DFT results

- Ti2ZrHfN2 (P2_1), (010) biaxial strain, ε = -2.4%: DFT-PBE V/N 14 Å³ per atom
- Na3V6N11 (P4bm), -3% uniaxial strain along [100]: DFT-PBEsol V/N 14 Å³ per atom
- NiPd (Pm-3m): SevenNet-l3i5 (machine-learned potential) V/N 13 Å³ per atom
- Pt3PbCaO8 (R3m), +3% uniaxial deformation along [11-20]: DFT (LDA) V/N 14 Å³ per atom
- WV2C3 (I4/mmm): MACE-MPA-0 (machine-learned potential) V/N 10 Å³ per atom
- Na2LiAlH6 (Fm-3m): PET-OMAD-S (machine-learned potential) V/N 10 Å³ per atom
- MoCuKN2 (P-4m2), -1% uniaxial deformation along [100]: DFT-PBE V/N 17 Å³ per atom
- LaGdCuO4 (I4mm): MACE-MPA-0 (machine-learned potential) V/N 14 Å³ per atom